First-principles data

## (100) Gd2S3-type Sc2O3 surface, 5.6 Å thick layer
mBEEF results
electron affinity χ: 3.10 eV

## NbSe2 (P63/mmc), Pd substituting for Nb (site 2 of 2), 1 in 16
HSE06+D3(BJ) results
remark: doubtful: the cells may differ in a second way, such as a distortion that only some of them made, so their differences needn't come from the stated change
DOS within ~0.4 eV of E_F: 0.365 states/eV per atom

## La2RhAs2 (P63/mmc)
HSE12 results
DOS within ~0.2 eV of E_F: 0.274 states/eV per atom

## YNi3Si3 (I4/mmm)
r2SCAN+rVV10 results
DOS within ~0.4 eV of E_F: 0.349 states/eV per atom